Simulation summary

compound & symmetry & system & method & remark & formation energy [eV/atom] & lab value \\
\hline
Pd6TlBBi & P-6 & - & r2SCAN meta-GGA & - & -0.2 & - \\
HfSi5C6 & P3m1 & - & GGA-PBEsol & doubtful: it includes the strain energy of another functional's geometry & -0.2 & - \\
ordered Ti0.6Zr0.4N & R-3m & - & revPBE & doubtful: it includes the strain energy of another functional's geometry & -1.7 & - \\
O6RuSr2Zr & P4/mmm & started as P4/mmm & GGA-PBE & - & -2.5 & - \\
AlAs3In2 & P3m1 & - & rSCAN & doubtful: it includes the strain energy of another functional's geometry & -0.4 & - \\
S2Te2WZr & P-6m2 & - & optB88-vdW & - & -0.7 & - \\
Al2GaN3 & P3m1 & P3m1 order with 17% unlike pairs & PBE+D3(BJ) & doubtful: it includes the strain energy of another functional's geometry & -1.3 & - \\
O2SnZn & P4mm & - & r2SCAN meta-GGA & doubtful: it includes the strain energy of another functional's geometry & -1.2 & - \\
ordered CoGe0.625Si0.375 & R3 & - & GGA-PBE & - & -0.3 & - \\
BaFNZn & P4/nmm & - & SevenNet-0 (machine-learned potential) & - & -1.5 & - \\
INbP & P-6m2 & - & vdW-DF-C09 & doubtful: it includes the strain energy of another functional's geometry & -0.4 & - \\
B2N3Sc & P-6m2 & - & SevenNet-0 (machine-learned potential) & doubtful: it includes the strain energy of another functional's geometry & -0.3 & - \\
Y2Si3P4O3 & P-421m & - & SevenNet-0 (machine-learned potential) & - & -1.5 & - \\
As4O3S3 & C2 & - & MACE-MPA-0+D3(BJ) (machine-learned potential) & - & -0.7 & - \\
Al3InN7Sc3 & I4mm & - & GGA-PBE & doubtful: it includes the strain energy of another functional's geometry & -1.4 & - \\
MnP-type nickel monosilicide & Pnma & - & PW91 & - & -0.5 & formation enthalpy -89.6 kJ/mol, or -0.464 eV/atom (298 K) \\
palladium monosilicide & Fm-3m & - & DFT-LDA & - & -0.2 & PdSi (Pnma): formation enthalpy -57.8 kJ/mol \\
barium chloride & P-62m & - & optB88-vdW & doubtful: it includes the strain energy of another functional's geometry & -2.9 & BaCl2 (Pnma): formation enthalpy -855 kJ/mol (298 K) \\
ordered Sn0.25Si0.75 & P3m1 & - & r2SCAN meta-GGA & - & 0.2 & - \\
AsPPbRh & P3m1 & - & GGA-PBEsol & - & 0.0 & - \\
InGa3Te4 & P3m1 & - & PBE+D3(BJ) & - & -0.3 & - \\
L10 CoPt & P4/mmm & - & GGA-PBE & - & -0.1 & - \\
TiBiAl2O6 & R3 & - & GGA-PBE & - & -2.4 & - \\
La2CuHfS6 & Fm-3m & - & SevenNet-0 (machine-learned potential) & - & -1.3 & - \\
FNbSb & R3m & - & PBE+D3(BJ) & - & -1.0 & - \\
HfNbO6Pb2 & I4mm & - & GGA-PBE & doubtful: it includes the strain energy of another functional's geometry & -2.3 & - \\
Al2CuNi & P2/m & - & MACE-MPA-0 (machine-learned potential) & - & -0.3 & - \\
ordered Mg0.5Zn0.5O & Cm & Cm order with 50% unlike pairs & MACE-MPA-0 (machine-learned potential) & - & -2.2 & - \\
AsGa4N3 & Cm & - & GGA-PBE & - & -0.1 & - \\
BF5Ni & P4/n & - & PBE+U & - & -2.8 & - \\
Hg4S2SeTe & P3m1 & P3m1 order with 20% unlike pairs & GGA-PBEsol & doubtful & -0.1 & - \\
Ga4PAs2Sb & Pmm2 & - & GGA-PBEsol & - & -0.3 & - \\